According to HSE06-D3(BJ)//r2SCAN+rVV10, the etch step (*O)SiF3 + *Si-F → *O-*Si + SiF4(g) (SiF4 leaving, with a neighbour's F; once the site has reacted with 2 HF) on SiO₂(101) (α-cristobalite) with 4.9 F nm⁻² (1.63 nm^2 surface supercell) (remark: r2SCAN+rVV10 missed its lab check on barriers; a lower path may exist) has a reaction barrier of 3.03 eV and an activation energy of the reverse reaction, measured from the adsorbed products of 0.42 eV.
According to ωB97M-V//r2SCAN+rVV10 with a CCSD(T) cluster correction, the etch step (*Si)SiF3 + HF(g) → *SiH + SiF4(g) (HF breaking the last Si-Si back bond; once the site has reacted with 2 HF) on Si(111) with every top Si atom bearing a single H (1.15 nm^2 surface supercell) (remark: r2SCAN+rVV10 missed its lab check on barriers) has an activation energy from the adsorbed state of 1.88 eV, an apparent activation barrier relative to the separated reactants of 1.67 eV and an activation energy of the reverse reaction, measured from the adsorbed products of 3.74 eV.